First-principles data

ZrTa2Ir2Ga2 (R-3m) by DFT-r2SCAN → single-crystal elastic constant C11 311 GPa, single-crystal elastic constant C12 140 GPa, single-crystal elastic constant C13 99.5 GPa, single-crystal elastic constant C33 213 GPa, single-crystal elastic constant C44 76.4 GPa, single-crystal elastic constant C14 -18.4 GPa
Ag4Hg3Sn2Se9 (P1) by r2SCAN+rVV10 → single-crystal elastic constant C44 8.4 GPa, single-crystal elastic constant C55 8.9 GPa, single-crystal elastic constant C66 12.7 GPa, single-crystal elastic constant C14 -0.8 GPa, single-crystal elastic constant C15 -3.9 GPa, single-crystal elastic constant C16 2.0 GPa
BiAlCl6 (P21/c) by r2SCAN+rVV10 → single-crystal elastic constant C46 2.2 GPa
K2Fe(SO4)2·2H2O (P-1) by r2SCAN+U → single-crystal elastic constant C24 6.1 GPa, single-crystal elastic constant C25 -0.7 GPa, single-crystal elastic constant C26 -0.5 GPa, single-crystal elastic constant C34 3.3 GPa, single-crystal elastic constant C35 -4.7 GPa, single-crystal elastic constant C36 -1.7 GPa
HfNbNiSi2 (C2/m) by DFT-r2SCAN → single-crystal elastic constant C11 343 GPa, single-crystal elastic constant C12 137 GPa, single-crystal elastic constant C13 108 GPa, single-crystal elastic constant C22 288 GPa, single-crystal elastic constant C23 148 GPa, single-crystal elastic constant C33 325 GPa
Y6Pd13Ga4 (Im-3m) by DFT-r2SCAN → single-crystal elastic constant C11 166 GPa, single-crystal elastic constant C12 104 GPa, single-crystal elastic constant C44 58.7 GPa
Ca4LaAg5 (P4/mmm) by DFT-r2SCAN → single-crystal elastic constant C11 56.7 GPa, single-crystal elastic constant C12 33.6 GPa, single-crystal elastic constant C13 33.2 GPa, single-crystal elastic constant C33 63.2 GPa, single-crystal elastic constant C44 19.9 GPa, single-crystal elastic constant C66 21.2 GPa
AlNbO4 (C2/m) by DFT-r2SCAN → single-crystal elastic constant C11 304 GPa, single-crystal elastic constant C12 136 GPa, single-crystal elastic constant C13 133 GPa, single-crystal elastic constant C22 327 GPa, single-crystal elastic constant C23 120 GPa, single-crystal elastic constant C33 327 GPa